Al2Ca3N4 in P21/c, #14 was studied in HSE06, where its calculated band gap equals 3.4 eV.